Calculated properties

MS0 gives FeGe2 in P4/mmm (spins alternating (001) planes) a largest single-site spin moment (m_max) of 1.564 Bohr magnetons and a ΔE relative to the FM-initialized calculation of 11.38 meV per Fe atom. In the lab, FeGe2 (I4/mcm) shows an ordered moment of 1 μB (for Fe, 4.2 K, approximate). r2SCAN meta-GGA gives the calcium ruthenium bismuth oxide Ca2RuBiO6 in Fm-3m a largest single-site spin moment (m_max) of 2.156 Bohr magnetons.